We ran ωB97M-V//r2SCAN+rVV10 on Ta(NtBu)(NEt2)3 adsorbed on hydroxylated α-Al2O3(0001), with 15.3 bridging OH per nm² (coverage 0.73 per nm², intact) (remark: not checked against measurements) and found that its adsorption energy, defined as E(adsorbate/surface) − E(surface) − E(free adsorbate) is -1.38 eV.

We ran r2SCAN+rVV10 on HfCl4 adsorbed on α-quartz SiO2(10-10) with 7.6 vicinal silanols per nm² (associative (non-dissociative) adsorption at 0.76 nm⁻²) (remark: this method missed its lab check) and found that its adsorption energy, defined as E(adsorbate/surface) − E(surface) − E(free adsorbate) is -1.02 eV.